Computed values

crystal & space group & system & method & remark & result \\
\hline
gas-phase addition of CH$_3$OH to MoO$_2$(acac)2 giving MoO(CH$_3$O)(acac)2(OH) & - & acac: acetylacetonate & ωB97X-D3(BJ) & - & activation entropy at 298 K and 1 bar (from separated reactants, singlet path) -178.6 J/(mol K); zero-point contribution to the activation enthalpy (from separated reactants, singlet path) -4.1 kJ/mol \\
the reaction MoH2(Cp)* → MoH(Cp)* + H* on Mo(321) & - & - & rev-vdW-DF2 & this method missed its lab check & activation barrier from the adsorbed reactant 0.26 eV \\
single Mg adatom on monolayer h-BN & - & prior to any reaction with the substrate & GGA-PBEsol & the same calculation in r2SCAN+rVV10 missed its lab check & binding energy against the free atom (positive if bound) 0.06 eV \\
amorphous In-Zn-O with In:Zn = 1:2 & - & Zn atom (bonded to 4 O; 3.21 Å from the defect) at an O vacancy (charge +2; the missing O was bonded to 3 Zn; nearest metals Zn at 2.1 Å, Zn at 2.2 Å, Zn at 2.8 Å, Zn at 2.8 Å and Zn at 3.2 Å) & LAK on r2SCAN geometries & such values missed their lab check; a learned potential made the glass & quadrupole coupling C_Q of ⁶⁷Zn 25.9 MHz \\
initially unpassivated GaAs(110) with hydrogen adsorbed to an areal density of 4.4 atoms/nm² & - & 1.35 nm² supercell & r2SCAN+rVV10 & from a provisional projection & mean H-As ICOHP (added H bonded to 1 As) -5.96 eV; mean H-As bond order ICOBI (added H bonded to 1 As) 0.95 \\
H/Ge(111) at a coverage of one H on every top-layer Ge atom & - & etch step (*Ge)GeF3 → *GeF + GeF2(g) (GeF2 leaving; once the site has reacted with 2 HF), cell area 1.25 nm² & transition-state theory on rev-vdW-DF2//r2SCAN+rVV10 & r2SCAN+rVV10 missed its lab check on barriers & log10 of the rate constant of crossing the barrier in s⁻¹ (25 °C) 2.4; log10 of the rate constant of crossing the barrier in s⁻¹ (250 °C) 7.3; log10 of the rate constant of crossing the barrier in s⁻¹ (600 °C) 9.9 \\
fluorinated α-Al$_2$O$_3$(0001) with 10.2 F/nm² & - & reaction AlBr* + F* + HBr(g) → AlBr2* + HF(g) at a top Al atom (originally bonded to 3 F and 3 O), 1.37 nm² cell of a rebuilt version of the surface & ωB97M-V//r2SCAN+rVV10 & not checked against measurements; the surface has many rebuilt forms, and lower ones may exist & reaction energy of the ligand's uptake 0.45 eV \\
the aqueous cleavage of the Si-N bond of Si(OH)F2-NHSiH3 (a cluster model of silicon nitride) by F⁻ with NH4⁺ & - & 3 further explicit waters, etchant at 1 mol/L, its parts already together, associative path & ωB97M-V/SMD//B3LYP-D4 & this method missed its lab check & electronic energy of the third intermediate relative to the separated reactants (adduct) -52.6 kJ/mol; electronic energy of the fourth transition state relative to the separated reactants (Si-N breaks) -48.1 kJ/mol; electronic energy of the product complex relative to the separated reactants -105.6 kJ/mol \\
β-Ga$_2$O$_3$ & C2/m & defect pair of interstitial hydrogen and a native oxygen interstitial, net magnetization 1 μB (q = +2), 0 μB (q = +1) & DD-r2SCAN & the pair isn't bound at some charges; such values missed their lab check & vertical emission energy if radiative (electron capture at charge +2) 2.15 eV \\
orthorhombic Nb$_3$B$_4$ & Immm & - & GGA-PBEsol & not checked against measurements & electron-phonon coupling constant λ 0.319; transport electron-phonon coupling constant λ_tr (along a) 0.313; transport electron-phonon coupling constant λ_tr (along b) 0.333; transport electron-phonon coupling constant λ_tr (along c) 0.335; logarithmic average phonon energy ω_log 36.3 meV \\
Ru(0001) surface with a 1/4 ML p(2×2) oxygen adlayer in hcp hollow sites & - & N atom (bonded to 2 C and Hf; N-C 1.45 to 1.46 Å, N-Hf 2.06 Å) of intact adsorbed Hf(NEt2)4, adsorption density 0.57 nm⁻² & r2SCAN ΔSCF on r2SCAN+rVV10 geometries & not checked against measurements; a charge-transfer final state, so the main line may lie higher & core-level N 1s binding-energy shift (relative to N bonded to 2 C and Hf in gaseous Hf(NEt2)4, after adding the adsorbate-free surface's work function) -0.29 eV; final-state (screening) part of the N 1s shift (relative to N bonded to 2 C and Hf in gaseous Hf(NEt2)4, after adding the adsorbate-free surface's work function) -1.48 eV \\
zincblende ZnO with 4.17% La and 2.08% charge-compensating vacancies on the cation sublattice & - & cell and ions relaxed to zero stress, single Zn$_{45}$La$_2$O$_{48}$ SQS cell & HSE06 on r2SCAN+rVV10 geometries & not checked against measurements & energy relative to the wurtzite phase 21.5 meV per formula unit \\
antimonselite (Sb$_2$Se$_3$) & - & interstitial potassium & DD-RSH-CAM & - & distance from the K atom to its nearest neighbour, Se (charge +1) 3.01 Å \\
amorphous phase of La$_2$Si$_2$O$_7$ & - & reaction Si-O + H2 → Si-H + H-O of one molecule with one Si-O bond, for one 1.59 Å Si–O bond chosen for a low-energy transition state, attacked Si bonded to 4 O, leaving O bonded to 1 Si and 2 La at 94° and 114° to that bond & transition-state theory on r2SCAN+rVV10 & not checked against measurements; a learned potential made the glass; other bonds change too; may be several orders of magnitude too high; the search is unsure in glasses with a metal; the attacked bond doesn't fully break; no tunnelling or back reaction & log10 of the rate constant in s⁻¹ (once the molecule is beside the bond, 25 °C) -10.2; log10 of the rate per bond in s⁻¹ (in equilibrium with the gas at 1 bar, 25 °C) -15.5 \\
6.25 cat.% La-doped HfO$_2$ in the m-phase (P21/c) with 1.56% of its O sites vacant for charge balance and the dopants progressively filling adjoining cation layers perpendicular to the b direction of the ferroelectric cell & - & no applied stress or strain, modeled with a Hf$_{30}$La$_2$O$_{63}$ cell & GGA-PBEsol & not checked against measurements & shortest edge of the pseudocubic cell 5.124 Å; middle edge of the pseudocubic cell 5.209 Å; longest edge of the pseudocubic cell 5.284 Å \\
CH$_3$CCC(CH$_3$)O* → CH$_3$CCCCH$_3$* + O* on Co/Si-terminated CoSi$_2$(110) & - & - & r2SCAN+rVV10//rev-vdW-DF2 & the same calculation in rev-vdW-DF2 missed its lab check; the saddle has no imaginary mode on a rigid slab & activation barrier from the adsorbed reactant 0.65 eV; energy of the transition state relative to the gas-phase reactant -2.78 eV \\
AlN(10$\bar{1}$0) with each topmost Al capped by one NH$_2$ and each topmost N by one H & - & etch step *NH + HI(g) → I (held as an anion, near the surface but with no covalent bond to it) + *NH-H (HI splitting its H-I bond), cell area 0.93 nm² & rev-vdW-DF2//r2SCAN+rVV10 & not checked against measurements; other bonds change too & reaction energy (from the separated reactants to the product) -1.57 eV \\
α-cristobalite SiO2(101) with 4.9 single silanols per nm² & - & band of the symmetric N-C stretch of CH3 bonded to N (3 modes per cell) at the reacting site after the step Mg-O-H* + Hf(NMe2)4 → Mg-O-Hf(NMe2)3* + HNMe2 (earlier: MgCp2 binds at O-H and loses Cp as CpH, then H2O replaces the grafted group's Cp with OH, releasing CpH), 1.6 nm² cell & rev-vdW-DF2 & not checked against measurements; the product may have lower forms & infrared intensity (per cell, field normal to the surface) 23 km/mol \\
tetragonal Ti$_2$N & P4$_2$/mnm & indium diffusion by exchange with a vacancy, substitutional on the Ti site, paired with V_Ti & PBEsol on r2SCAN geometries & not checked against measurements; activation energies built on it missed their lab check & migration barrier (along [001]) 2.43 eV; upper bound on the migration barrier (in all three dimensions) 3.04 eV; top of the highest hop in which the guest moves (above the lowest guest-vacancy pair) 0.67 eV \\
monoclinic HfO$_2$ & - & defect pair of zirconium at the hafnium position and interstitial fluorine, q = -1 & r2SCAN meta-GGA & - & Bader charge of Hf (one atom 3.6 Å from the defect's centre) 2.63 e; Bader charge of O (one atom 3.7 Å from the defect's centre) -1.35 e; Bader charge of O (one atom 4.0 Å from the defect's centre) -1.27 e; Bader charge of Hf (one atom 5.4 Å from the defect's centre) 2.64 e \\
interstitial Al in amorphous GeS$_2$ & - & mean of per-cell minimum-energy sites & r2SCAN meta-GGA & not checked against measurements; a learned potential made the glass; the guest binds to a flaw of the glass in some cells; charge or spin leaves the guest in some cells; a charge between them is left out, as it didn't stay on the guest; inside a band & transition level above valence band (+3/+1) -0.60 eV \\
diamond cubic Si & Fd$\bar{3}$m & defect pair of substitutional carbon and substitutional sulfur, ground-state structure at each charge state q & HSE06 hybrid DFT & - & transition level above the valence band top at a hydrostatic volume change of -1.5% (+1/0) 0.386 eV; transition level above the valence band top at a hydrostatic volume change of +1.5% (+1/0) 0.427 eV; transition level above the valence band top at -2% biaxial strain in the (001) plane in the most favourable orientation (+1/0) 0.274 eV; transition level above the valence band top at +2% biaxial strain in the (001) plane in the most favourable orientation (+1/0) 0.269 eV; transition level above the valence band top at -1% strain under uniaxial stress along [110] in the most favourable orientation (+1/0) 0.316 eV; transition level above the valence band top at +1% strain under uniaxial stress along [110] in the most favourable orientation (+1/0) 0.367 eV \\
4H-SiC & P6$_3$mc & tungsten at the silicon position, +2 charged defect on a quasi-cubic Si site of the 4H lattice & r2SCAN + T-matrix & not checked against measurements; the defect's scattering is probably a little low; a charged defect's resonance can depend on the cell's size & lowest resonant phonon-scattering frequency (sharp or broad, from the scattering phase shifts) 3.8 THz \\
gaseous FeH2(CO)2 & - & name: dicarbonyldihydridoiron & G0W0@ωB97X-D3(BJ)//ωB97X-D3(BJ) & not checked against measurements & binding energy of occupied level 1 (counted from the highest, with levels of like energy grouped) 8.8 eV; binding energy of occupied level 2 (counted from the highest, with levels of like energy grouped) 8.9 eV; binding energy of occupied level 3 (counted from the highest, with levels of like energy grouped) 9.9 eV; binding energy of occupied level 4 (counted from the highest, with levels of like energy grouped) 10.4 eV; binding energy of occupied level 5 (counted from the highest, with levels of like energy grouped) 10.8 eV; binding energy of occupied level 6 (counted from the highest, with levels of like energy grouped) 11.4 eV \\
SiH$_3$Cl on Ru/Si-terminated RuSi(110) (CsCl type) with 14.4 Si/nm² precoverage & - & supercell area of 0.97 nm² & r2SCAN+rVV10//rev-vdW-DF2 & the same calculation in rev-vdW-DF2 missed its lab check on clean surfaces & adsorption energy (negative if bound) -0.32 eV \\
HCOOH* → COOH* + H* on EtCp-precovered Rh(211) (1.7 EtCp/nm²) & - & supercell area of 1.78 nm² & harmonic transition-state theory on rev-vdW-DF2 & this method missed its lab check on clean surfaces' barriers; any barrier to entering the layer is left out & log10 of the reaction probability per collision from the gas (300 °C, if the layer doesn't block it) 0.0 \\
gaseous AlMe2(hmds) & - & name: (bis(trimethylsilyl)amido)dimethylaluminium & binary-encounter-Bethe (BEB) theory on Hartree-Fock orbitals with an ωB97M-V threshold & not checked against measurements & electron energy at the peak of the ionization cross section 72 eV \\
amorphous indium gallium zinc oxide with an atomic ratio of In:Ga:Zn = 4:1:1 & - & In atom (bonded to 6 O; 3.84 Å from the defect) at an O vacancy (charge +2; the missing O was bonded to 2 In and 1 Ga; nearest metals In at 2.3 Å, Ga at 2.6 Å, In at 2.8 Å, Zn at 3.0 Å and In at 3.8 Å) & r2SCAN meta-GGA & not checked against measurements; a learned potential made the glass; without the cell's charged background, about 0.2 eV higher per unit of positive charge; with the core hole its sign may differ & initial-state In 1s binding-energy shift (relative to its element's mean in the defect-free film) -0.27 eV; initial-state In 1s binding-energy shift (relative to the same atom without the defect) 0.08 eV \\
orthorhombic ZrSi$_2$ & Cmcm & Os dissolved, element-rich limits at μ$_i$ = μ$_i$(pure element) or where a vacancy formation energy reaches zero, other compounds neglected & PBEsol on r2SCAN geometries & the same calculation in r2SCAN missed its lab check; this route is in doubt & equilibrium activation energy of diffusion by Zr vacancies, from its most stable site (Zr-rich) 10.63 eV; equilibrium activation energy of diffusion by Zr vacancies, from its most stable site (Si-rich) 6.07 eV \\
V-substituted InGaZnO$_4$ (R3m, 11.1% of the Ga sublattice, 1.4×10²¹ cm⁻³) & - & non-SOC calculation, crystal with distinct Ga and Zn layers, ordered array of charge-neutral dopants, local symmetry C$_s$, undoped lattice constants from r2SCAN & TASK on r2SCAN geometries & not checked against measurements; another form is close in energy, and other methods may prefer it & mean energy of the lowest majority-spin V d level in the conduction band (above the valence band edge) 3.49 eV; bottom of the lowest majority-spin V d level in the conduction band (above the valence band edge) 3.29 eV; top of the lowest majority-spin V d level in the conduction band (above the valence band edge) 3.70 eV; filling of the lowest majority-spin V d level in the conduction band 0.0 %; share on V of the lowest majority-spin V d level in the conduction band 75 % \\
In$_2$O$_3$ (amorphous) & - & O atom (bonded to 4 In at 2.10 to 2.33 Å) (the lower in coupling of 2 such), defect-free, melt-quenched sample 5 & r2SCAN meta-GGA & such values missed their lab check; a learned potential made the glass & quadrupole coupling C_Q of ¹⁷O -3.40 MHz; field-gradient asymmetry η 0.59 \\
amorphous In-Ga-Zn oxide (In:Ga:Zn = 2:3:1) & - & O atom (bonded to 3 In and 1 Ga; 3.01 Å from the defect) at an O vacancy (charge 0; the missing O was bonded to 2 In and 2 Ga; nearest metals Ga at 1.7 Å, In at 1.9 Å, Ga at 2.6 Å, In at 2.7 Å and Ga at 3.6 Å) & HSE06 on r2SCAN geometries & such values missed their lab check; a learned potential made the glass & quadrupole coupling C_Q of ¹⁷O -3.37 MHz \\